Simulation summary

Task: estimate the strained cells' levels (r²SCAN, without spin-orbit coupling) result for antifluorite Li2S (Fm-3m).
Answer: hole deformation potential Ξh 1.7 eV